DFT results

near-interface In vacancy at Al$_2$O$_3$ on In-terminated InP(001), 1.2 Å into the InP from interface 1, the upper cation-terminated (001) face of InP against Al$_2$O$_3$, site bonded to 2 O + 2 P by TASK (remark: one site in one model; a metastable level in HSE06; the defect moves or rebonds away from this site; the same calculation in HSE06 missed its lab check) => transition level above valence band of InP (0/-1) 0.53 eV
interstitial H close to the interface of HfO$_2$ on the In-terminated (001) surface of InP, 4.3 Å into the amorphous HfO2 from interface 1, the upper cation-terminated (001) face of InP against HfO2, bonded to 1 O at charge +1, bonded to 3 Hf at charge -1 by HSE (remark: one site in one model; one charge is only metastable; includes a wider rearrangement of the stack; its depth differs with its charge; this method missed its lab check) => transition level above valence band of InP (+1/-1) 2.06 eV, transition level below conduction band of InP (+1/-1) -0.74 eV, transition level above valence band of amorphous HfO2 (+1/-1) 3.72 eV, transition level below conduction band of amorphous HfO2 (+1/-1) 1.83 eV